Simulation summary

| Compound | Case | Theory | Remark | Result |
|---|---|---|---|---|
| α-cristobalite SiO2(101) with 4.9 single silanols per nm² | C atom (in C5H15N2O3Sn; bonded to 3 H and O) of the adsorbed product of the step O-SnMe(NMe2)2* + O3 → O-Sn(NMe2)2(OOOMe)* (earlier: SnMe(NMe2)3 binds at O-H and loses NMe2 as HNMe2), coverage 0.61 per nm² | PBEsol ΔSCF on r2SCAN+rVV10 geometries | not checked against measurements; the product may have lower forms | core-level C 1s binding-energy shift (relative to C bonded to 3 H and Sn in gaseous SnMe(NMe2)3) 1.86 eV |
| bare (-111) surface of monoclinic HfO2 | C atom (bonded to O and Co) of intact adsorbed CoCp(CO)2, adsorbate coverage of 0.76 per nm² | r2SCAN ΔSCF on r2SCAN+rVV10 geometries | not checked against measurements; less sure, as electrons probably drifted into a level that the hole pulls down | core-level C 1s binding-energy shift (relative to C bonded to O and Co in gaseous CoCp(CO)2) -1.25 eV; final-state (screening) part of the C 1s shift (relative to C bonded to O and Co in gaseous CoCp(CO)2) -1.68 eV |